DFT results

Q: What does harmonic transition-state theory on RPBE//rev-vdW-DF2 give for the SiHOH* fragmentation step giving OH* + SiH* on an Ru(10-11) slab?
A: The log10 k<sub>fwd</sub> (s⁻¹) at 200 °C is 2.3, the log10 k<sub>fwd</sub> (s⁻¹) at 300 °C is 4.0, the log10 k<sub>fwd</sub> (s⁻¹) at 400 °C is 5.2 and the log10(k<sub>rev</sub>/s⁻¹) at 300 °C, per site at unit coverages is 6.2.

Task: estimate the harmonic transition-state theory on r2SCAN+rVV10//rev-vdW-DF2 result for the reaction Mo(PF2)2(PF3)3* → Mo(PF2)(PF3)3* + PF2* on Mo(110) (remark: the same calculation in rev-vdW-DF2 missed its lab check on barriers; a bond is so stretched that an adsorbate may be little more than its pieces; the path may not begin at the reactant's pose).
Answer: log10 k<sub>fwd</sub> (s⁻¹) at 200 °C 9.0, log10 k<sub>fwd</sub> (s⁻¹) at 300 °C 9.7 and log10 k<sub>fwd</sub> (s⁻¹) at 400 °C 10.2

Q: What does harmonic transition-state theory on rev-vdW-DF2 give for the bond scission of adsorbed NH<sub>2</sub>N that gives NH<sub>2</sub>* and N* on rhodium (111) (remark: this method missed its lab check on barriers)?
A: The log10 k<sub>fwd</sub> (s⁻¹) at 200 °C is 4.7, the log10 k<sub>fwd</sub> (s⁻¹) at 300 °C is 6.1, the log10 k<sub>fwd</sub> (s⁻¹) at 400 °C is 7.1 and the log10(k<sub>rev</sub>/s⁻¹) at 300 °C, per site at unit coverages is -2.8.